formula & symmetry & functional & remark & E_f [eV atom⁻¹] \\
\hline
NbCoCu₄ & F4̄3m & r2SCAN+rVV10 & doubtful: a missing or small moment may come from starting with too little spin, or none & 0.13 \\